r2SCAN meta-GGA gives LiLuC2O6 (space group R-3) (+2.4% axial strain along [0001] at fixed cross-section) a lowest optical phonon frequency at Γ (imaginary shown as negative) of 93.59 cm-1, an average ε_∞ of 2.845, a static refractive index n(0) averaged over directions of 1.687 and a refractive index difference n_e − n_o of -0.211.
SevenNet-0 (machine-learned potential) gives Pb2LaTaO6 (space group R-3) a lowest optical phonon frequency at Γ (imaginary shown as negative) of 25.63 cm-1.
HSE06 hybrid DFT predicts that MgMoTeO6 (space group P312) (in the MgMnTeO6 lattice) has a lowest optical phonon frequency at Γ (imaginary shown as negative) of -32.89 cm-1.
rVV10 predicts that ZrTaS4 (space group Cm) has a lowest optical phonon frequency at Γ (imaginary shown as negative) of 60.55 cm-1.
r2SCAN meta-GGA predicts that BaIrRhO6 (space group P312) has a lowest optical phonon frequency at Γ (imaginary shown as negative) of 84.88 cm-1.
DFT (PBEsol) gives ordered TaTiGe0.5Si0.5 (space group P4mm) (in the Zr2Ti2GeSi lattice) a lowest optical phonon frequency at Γ (imaginary shown as negative) of 40.96 cm-1.
HSE06 hybrid DFT predicts that LaNiGa5 (space group P4/mmm) has a lowest optical phonon frequency at Γ (imaginary shown as negative) of 47.43 cm-1.
HSE06 hybrid DFT gives Nb (space group Fddd) (under an applied pressure of 6 GPa) a lowest optical phonon frequency at Γ (imaginary shown as negative) of 12.19 cm-1.
DFT-LDA predicts that SnSeTe (space group P-3m1) (biaxial ε_∥ = +1.5%, (0001) plane) (remark: doubtful: it relaxed to a cell whose proportions differ from the given one's by over 8%) has a lowest optical phonon frequency at Γ (imaginary shown as negative) of 37.35 cm-1.
DFT (PBEsol) gives WMo2 (space group P-1) (+1.5% biaxial strain in the (010) plane) a lowest optical phonon frequency at Γ (imaginary shown as negative) of 120.0 cm-1.
PET-MAD-S 1.6 (machine-learned potential) gives SrCu2Sn2 (space group C2/m) (under uniaxial strain of +2% in the [001] direction) a lowest optical phonon frequency at Γ (imaginary shown as negative) of 79.70 cm-1.
DFT (PBEsol) gives VN (space group P-62m) a lowest optical phonon frequency at Γ (imaginary shown as negative) of 242.1 cm-1.